Computed values

When unstrained SiC (phase not stated) is measured, the electron mass is 0.6 m_e (mean value). PBE gives 33R-SiC [R3m] (-0.5% uniaxial strain along [1-100]) (remark: doubtful: the k-points may have missed a band edge, or a crossing of bands) a mean electron effective mass of 0.50 m_e.
r²SCAN gives monoclinic caustic soda a mean electron effective mass of 0.51 m_e.